First-principles data

MgZn<sub>2</sub>O<sub>3</sub> [Imm2, orthorhombic]
functional: PBEsol
ΔE relative to P-3m1: -27.33 meV/atom